{"compound": "Ti substituting for Al at the coincidence interface of RuAl(110) with Ta-terminated WC-type TaN(0001)", "system": "substituting on the most compressed Al site, one solute atom per 1.51 nm², matched at 6:10 surface cells, rotated by 24.7°, TaN strained by 1.6% and -0.5%", "method": "r2SCAN meta-GGA", "remark": "not checked against measurements; an idealized interface, with no sites tried inside the TaN", "solute binding energy relative to a substitutional site in bulk RuAl, negative if bound [eV]": 0.13}
{"compound": "zinc telluride", "system": "interstitial oxygen (O_i) diffusion, path: the lowest for long-range travel, charge -2", "method": "GGA-PBEsol", "remark": "not checked against measurements", "migration barrier E_m [eV]": 1.57, "volume of migration, defined as +∂E_m/∂p [Å³]": -12.2, "strain derivative of the migration barrier for biaxial strain in the (001) plane (tensile positive), minimum over orientations [meV/%]": 20, "strain derivative of the migration barrier for biaxial strain in the (001) plane (tensile positive), maximum over orientations [meV/%]": 61, "minimum strain derivative of the migration barrier over orientations, uniaxial stress along [110] (tensile strain positive) [meV/%]": -44, "largest (most positive) strain coefficient of the migration energy among orientations, under uniaxial tension along [110] [meV/%]": 64}